The (100) surface of UBiTe (space group P4/nmm) (8.7 Å film) was studied in PBEsol+D4, where its mean density of states in a window of roughly ±0.2 eV centred on E<sub>F</sub> equals 2.701 states/eV per atom, its DOS spin polarization near E<sub>F</sub> equals 85.48 % and its maximum local spin moment equals 2.399 μ_B. YLuS<sub>3</sub> (space group #63) was studied in DFT (r2SCAN), where its computed E<sub>g</sub> equals 1.06 eV. Within DFT-LDA, Bi substituting for W in W (space group Im-3m) (1 in 32) (remark: doubtful: it includes the strain energy of another functional's geometry) is found to have a substitution energy of 3.25 eV. Within hybrid DFT (HSE06), TaNiSi(11-20) surface (space group #166) (5.8 Å film) (remark: doubtful: it includes the strain energy of another functional's geometry) is found to have a surface energy σ of 2.27 J/m². A neutral H interstitial defect (H<sub>i</sub>) in Nb<sub>3</sub>Ru (space group #225) (32-atom cell) was studied in DFT (r2SCAN), where its mean density of states in a window of roughly ±0.4 eV centred on E<sub>F</sub> equals 0.547 states/eV per atom. Within DFT (r2SCAN), Tl<sub>2</sub>InWO<sub>3</sub>F<sub>3</sub> (space group #146) is found to have a formation energy from the elements of -2.04 eV atom⁻¹. Within DFT (r2SCAN), MgHg<sub>4</sub>Se<sub>5</sub> (space group #22) is found to have an a-axis lattice constant of 6.153 Å, a unit-cell parameter b of 6.158 Å and a length of lattice vector c of 30.56 Å. Within DFT (PBEsol), Pt at the Pd position (Pt<sub>Pd</sub>) in ZrPdAl<sub>5</sub> (space group #123) (1 in 4) is found to have a mean density of states in a window of roughly ±0.4 eV centred on E<sub>F</sub> of 0.392 states/eV per atom. Co2NiAl3 (space group P3m1) was studied in DFT (r2SCAN), where its a-axis lattice constant equals 2.702 Å and its length of lattice vector c equals 11.86 Å. A neutral Sb-on-In antisite (Sb<sub>In</sub>) in In<sub>2</sub>Ga<sub>2</sub>Al<sub>3</sub>Sb<sub>7</sub> (space group #44) (28-atom cell) was studied in r2SCANh, where its computed largest E<sub>g</sub> near the Fermi energy equals 0.498 eV and its computed E<sub>LUMO</sub> − E<sub>HOMO</sub> equals 0.498 eV. Within rVV10, a neutral I-on-Te antisite (I<sub>Te</sub>) (next to 1 Cr and 2 Te) in CrTe<sub>2</sub>I (space group #12) (24-atom cell, from the pure elements) is found to have an energy of formation of -0.06 eV. A neutral W vacancy (10-fold site) in NbW2S3Te3 (space group Cm) (27-atom cell, from the pure elements) was studied in DFT (r2SCAN) (remark: doubtful: it includes the strain energy of another functional's geometry), where its energy of formation equals 3.33 eV. K<sub>4</sub>Ca<sub>4</sub>As<sub>3</sub>P (space group #107) was studied in MACE-MPA-0 (machine-learned potential), where its K<sub>0</sub> equals 24 GPa. La<sub>2</sub>Pd<sub>4</sub>InAl(10-10) surface (space group #164) (3.9 Å film) was studied in DFT (PBEsol) (remark: doubtful), where its work function equals 3.19 eV. SrNiCuSi(11-20) surface (space group #160) (4.0 Å film) was studied in DFT (r2SCAN), where its average nearest-neighbor distance equals 2.429 Å, its distance between the top and bottom atomic planes of the slab equals 2.227 Å and its smallest interatomic separation equals 2.198 Å. Within hybrid DFT (HSE06), Ge at the O position (Ge<sub>O</sub>) in geikielite (MgTiO<sub>3</sub>) (1 in 24) (remark: doubtful: the cells may differ in a second way, such as a distortion that only some of them made, so their differences needn't come from the stated change) is found to have a ⟨d<sub>NN</sub>⟩ (dopant site, 4-fold coordination) of 2.338 Å.